First-principles data

[r²SCAN+rVV10] P21/c monoclinic phase of Hf0.5Zr0.5O2 with La dopants at 6.25% of cation sites and charge-neutralizing O vacancies at 1.56% of sites, coherent with the (111) plane of the polar phase at +3% biaxial strain, in its own most stable orientation, one SQS supercell (Hf15Zr15La2O63): effective coordination number of lanthanum = 6.1, average first-shell bond length of La = 2.377 angstrom, effective coordination number of hafnium = 6.6, average first-shell bond length of Hf = 2.130 angstrom, effective coordination number of zirconium = 6.6, average first-shell bond length of Zr = 2.143 angstrom